Cd3Be2SSe4 [No. 119] | mBJ | m_h* (harmonic average over directions) 0.509 m_e
HgCu2GeSe3Te [No. 8], +2.4% uniaxial strain along [010] | GGA-PBEsol | calculated E_gap 0.00 eV